Calculated properties

With DFT-r2SCAN, we obtain for Re3Ir (I4/mmm) (+2% biaxial strain in the (001) plane) a cell parameter a of 3.953 Å, a length of lattice vector c of 7.612 Å, a D_calc of 20.97 g cm⁻³, an average nearest-neighbor distance of 2.744 Å, a smallest first-neighbour distance of iridium of 2.744 Å and a d_max from Ir to its first coordination shell of 2.795 Å.
Calculations on TiBi2AlO6 (R-3) (+1.2% biaxial strain in the (0001) plane) with DFT-PBEsol yield a cell parameter a of 5.607 Å, a length of lattice vector c of 12.78 Å, a D_calc of 8.430 g cm⁻³, an average nearest-neighbor distance of 2.039 Å, a smallest first-neighbour distance of titanium of 2.024 Å and a d_max from Ti to its first coordination shell of 2.024 Å.
Calculations on BaSrZr2O6 (Amm2) (+1% uniaxial strain along [001]) with DFT-PBEsol yield a cell parameter a of 8.295 Å, a lattice parameter b of 5.856 Å, a length of lattice vector c of 5.953 Å, a D_calc of 5.781 g cm⁻³, an average nearest-neighbor distance of 2.204 Å and a smallest first-neighbour distance of strontium of 2.657 Å.
Calculations on MgHfZr2 (Pmm2) (at 8 GPa) with DFT-PBEsol yield a cell parameter a of 2.983 Å, a lattice parameter b of 5.038 Å, a length of lattice vector c of 5.356 Å, a D_calc of 7.947 g cm⁻³, an average nearest-neighbor distance of 2.983 Å and a smallest first-neighbour distance of zirconium of 2.983 Å.
With PBE+D3(BJ), we obtain for tetradymite-type Sb2SeTe2 (-0.75% biaxial strain in the (0001) plane) a cell parameter a of 4.157 Å, a length of lattice vector c of 29.55 Å, a D_calc of 6.510 g cm⁻³, an average nearest-neighbor distance of 2.980 Å, a smallest first-neighbour distance of tellurium of 2.978 Å and a d_max from Te to its first coordination shell of 2.978 Å. In the lab, unstrained Sb2SeTe2 (tetradymite type, R-3m) shows a = 4.188, c = 29.937 Å.
Calculations on TaMoSiN (R3m) (at 1.5 GPa) with DFT-PBEsol yield a cell parameter a of 2.873 Å, a length of lattice vector c of 21.11 Å, a D_calc of 10.53 g cm⁻³, an average nearest-neighbor distance of 2.277 Å and an average Ta-site bond length (3 nearest neighbors) of 2.173 Å.
Calculations on Ho2CoGeSi3 (Cmcm) with DFT-PBE yield a cell parameter a of 3.828 Å, a lattice parameter b of 35.75 Å and a length of lattice vector c of 3.811 Å.
With DFT-PBE, we obtain for Cu2O (Pn-3m) a cell parameter a of 4.309 Å, a D_calc of 5.941 g cm⁻³ and an average nearest-neighbor distance of 1.866 Å. As measured, Cu2O (Pn-3m) has a = 4.27 Å (cuprite, 299 K) and a density of 6 g/cm³ (293 to 298 K).